Simulation summary

formula; symmetry; system; theory; result
TaInPI; P3m1; sheet, 1 layer; rev-vdW-DF2; "⟨dNN⟩ 2.619 Å; thickness t measured between outermost atomic centres 6.113 Å; a-axis lattice constant 3.498 Å"
BiAl3AsSb; No. 156; (11-20) slab, slab thickness = 4.3 Å; r2SCAN; "⟨dNN⟩ 2.532 Å; film thickness measured between the outermost atomic centers 3.079 Å; shortest interatomic distance 2.392 Å"
ordered Mg0.25Cd0.75; -; (111)-oriented slab, about 10 Å thick, with indium in place of the outermost cadmium; PBE; "⟨dNN⟩ 3.120 Å; thickness t measured between outermost atomic centres 8.037 Å; nearest-neighbour separation between a substitutional atom and the host film 3.159 Å"
InSe; No. 160; atomically thin sheet, 1-layer; PBE+D3(BJ); "⟨dNN⟩ 2.656 Å; thickness t measured between outermost atomic centres 5.384 Å; a-axis lattice constant 4.013 Å"
Co2Rh; No. 71; (010) slab, slab thickness = 9.0 Å; PBE; "⟨dNN⟩ 2.507 Å; film thickness measured between the outermost atomic centers 7.216 Å; shortest interatomic distance 2.468 Å"
Cd2SeTe; P3m1; (11-20) surface, 6.6 Å film; LDA; "⟨dNN⟩ 2.600 Å; film thickness measured between the outermost atomic centers 4.922 Å; shortest interatomic distance 2.534 Å"
C54 TiSi2; No. 70; (001) slab, slab thickness = 8.6 Å; PBE; "⟨dNN⟩ 2.506 Å; film thickness measured between the outermost atomic centers 6.424 Å; shortest interatomic distance 2.477 Å"
chalcopyrite InAgSe2; -; (110) slab, slab thickness = 8.8 Å; PBE; "⟨dNN⟩ 2.588 Å; film thickness measured between the outermost atomic centers 7.508 Å; shortest interatomic distance 2.522 Å"
ordered MgS0.5Te0.5; No. 156; (11-20) slab, slab thickness = 10.7 Å; PBEsol; "⟨dNN⟩ 2.529 Å; film thickness measured between the outermost atomic centers 9.671 Å; shortest interatomic distance 2.338 Å"
zinc blende HgTe; -; (110) slab, slab thickness = 9.4 Å; PBE; "⟨dNN⟩ 2.808 Å; film thickness measured between the outermost atomic centers 7.558 Å; shortest interatomic distance 2.801 Å"
V3CN2; P-3m1; (10-10) surface, 10.1 Å film; PBE; "⟨dNN⟩ 1.938 Å; film thickness measured between the outermost atomic centers 9.113 Å; shortest interatomic distance 1.808 Å"
InAs; -; (110)-oriented slab, about 11 Å thick, with nitrogen in place of the outermost arsenic; PBEsol; "⟨dNN⟩ 2.367 Å; thickness t measured between outermost atomic centres 7.298 Å; nearest-neighbour separation between a substitutional atom and the host film 2.128 Å"
tetra-auricupride (CuAu); -; (110) slab, slab thickness = 10.1 Å; PBE; "⟨dNN⟩ 2.708 Å; film thickness measured between the outermost atomic centers 8.066 Å; shortest interatomic distance 2.675 Å"
Bi4PO4Cl; No. 12; (010) slab, slab thickness = 3.9 Å; PBE; "⟨dNN⟩ 2.248 Å; film thickness measured between the outermost atomic centers 2.088 Å; shortest interatomic distance 2.072 Å"
niccolite (NiAs); -; (10-10) slab, slab thickness = 6.3 Å; PBE; "⟨dNN⟩ 2.385 Å; film thickness measured between the outermost atomic centers 5.037 Å; shortest interatomic distance 2.366 Å"
AgP2SbSe6; C2; sheet, 1 layer; r2SCAN+D3(BJ); "⟨dNN⟩ 2.326 Å; thickness t measured between outermost atomic centres 3.565 Å; a-axis lattice constant 6.613 Å"
AlB3N4; No. 156; (11-20) slab, slab thickness = 5.4 Å; PBE; "⟨dNN⟩ 1.474 Å; film thickness measured between the outermost atomic centers 4.909 Å; shortest interatomic distance 1.405 Å"
CdAs; No. 61; (001) slab, slab thickness = 12.3 Å; PBE; "⟨dNN⟩ 2.567 Å; film thickness measured between the outermost atomic centers 10.06 Å; shortest interatomic distance 2.483 Å"
MnSb; -; (10-10)-oriented slab, about 10 Å thick, with arsenic in place of the outermost antimony; PBEsol; "⟨dNN⟩ 2.598 Å; thickness t measured between outermost atomic centres 8.564 Å; nearest-neighbour separation between a substitutional atom and the host film 2.516 Å"
ordered W0.25Mo0.75; No. 71; (010) slab, slab thickness = 6.7 Å; PBEsol; "⟨dNN⟩ 2.653 Å; film thickness measured between the outermost atomic centers 4.298 Å; shortest interatomic distance 2.646 Å"
CuO; No. 131; (101) slab, slab thickness = 10.3 Å; PBE; "⟨dNN⟩ 1.901 Å; film thickness measured between the outermost atomic centers 8.743 Å; shortest interatomic distance 1.845 Å"
TaYO4; No. 14; (001) slab, slab thickness = 3.8 Å; PBE; "⟨dNN⟩ 1.952 Å; film thickness measured between the outermost atomic centers 3.248 Å; shortest interatomic distance 1.835 Å"
NbTiO4; No. 119; (100) slab, slab thickness = 3.9 Å; PBE; "⟨dNN⟩ 1.885 Å; film thickness measured between the outermost atomic centers 2.353 Å; shortest interatomic distance 1.807 Å"
PtPdSi; I-4m2; (100) surface, 8.1 Å film; PBEsol; "⟨dNN⟩ 2.410 Å; film thickness measured between the outermost atomic centers 6.044 Å; shortest interatomic distance 2.392 Å"
W3S4Se2; No. 8; atomically thin sheet, 4 monolayers; PBE+D3(BJ); "⟨dNN⟩ 2.435 Å; thickness t measured between outermost atomic centres 21.94 Å; mean interlayer distance 6.208 Å"
SnLi; No. 10; (110) slab, slab thickness = 10.8 Å; PBE; "⟨dNN⟩ 2.972 Å; film thickness measured between the outermost atomic centers 9.321 Å; shortest interatomic distance 2.915 Å"
3R-GaSe; -; atomically thin sheet, 2 monolayers; PBE+D3(BJ); "⟨dNN⟩ 2.461 Å; thickness t measured between outermost atomic centres 12.76 Å; mean interlayer distance 7.948 Å"
Cd2PCl; No. 156; (11-20) slab, slab thickness = 8.6 Å; r2SCAN; "⟨dNN⟩ 2.505 Å; film thickness measured between the outermost atomic centers 7.415 Å; shortest interatomic distance 2.423 Å"
Al2Ni; No. 164; (10-10) slab, slab thickness = 12.0 Å; PBEsol; "⟨dNN⟩ 2.391 Å; film thickness measured between the outermost atomic centers 10.61 Å; shortest interatomic distance 2.378 Å"
GaIn2PAs2; No. 8; (010) slab, slab thickness = 8.3 Å; PBEsol; "⟨dNN⟩ 2.444 Å; film thickness measured between the outermost atomic centers 6.872 Å; shortest interatomic distance 2.318 Å"
InAgTe2; No. 160; (11-20) slab, slab thickness = 7.0 Å; PBE; "⟨dNN⟩ 2.759 Å; film thickness measured between the outermost atomic centers 5.325 Å; shortest interatomic distance 2.718 Å"
NbPt2; Immm; (001) surface, 8.5 Å film; PBEsol; "⟨dNN⟩ 2.757 Å; film thickness measured between the outermost atomic centers 6.881 Å; shortest interatomic distance 2.751 Å"